diamond cubic elemental silicon (#227), interstitial W atom, electrically neutral | DFT (PBEsol) (remark: from a small supercell, whose images affect the defect strongly) | W–Si interatomic distance (4 closest Si neighbours): 2.45 Å | k_stretch(W–Si) for the 4 nearest Si atoms: 6.7 eV/Å² | W–Si distance (5th to 10th nearest Si atoms): 2.73 Å | radial spring constant between tungsten and the 5th to 10th closest silicon atoms: 2.8 eV/Å²
zinc-blende Ge0.5Si0.5, interstitial W atom, ordered model, charge q = 0 | HSE06 hybrid DFT (remark: from a small supercell, whose images affect the defect strongly) | W–Si interatomic distance (4 closest Si neighbours): 2.45 Å | k_stretch(W–Si) for the 4 nearest Si atoms: 6.1 eV/Å² | W–Ge interatomic distance (6 closest Ge neighbours): 2.82 Å | k_stretch(W–Ge) for the 6 nearest Ge atoms: 3.2 eV/Å²